DFT results

When LiNaNbO<sub>6</sub>Ta in #146 (+3% (11-20) biaxial strain) is calculated with PET-OMAD-S (machine-learned potential), the strain energy per atom is 12.94 meV per atom and the avg. in-plane stress (+ = tension) is 5.640 GPa.
When CHfN<sub>2</sub>Zr<sub>2</sub> in #71 is calculated with DFT-PBE, the E<sub>form</sub> is -1.5 eV per atom.
When NOTa in #12 (+0.8% uniaxial deformation along [100]) is calculated with RPBE (remark: doubtful), the direction-averaged hole mass m<sub>h</sub> (harmonic mean) is 1.148 m_e.
When cubic strontium zirconium oxide in #221 is calculated with DFT-PBE, the G<sub>Hill</sub> is 91.11 GPa, the VRH Young's modulus is 227.9 GPa, the elastic tensor component C<sub>11</sub> is 311.7 GPa, the elastic tensor component C<sub>12</sub> is 72.69 GPa and the elastic tensor component C<sub>44</sub> is 75.90 GPa. In experiments on SrZrO3 (perovskite, Pnma), the Young's modulus is 170 GPa.